First-principles data

## orthorhombic Sc₂Pt (Pnma)
r2SCAN results
hyperbolic bandwidth: 0.00 eV
average interband contribution to Im(ε) in the 800–2500 nm range: 28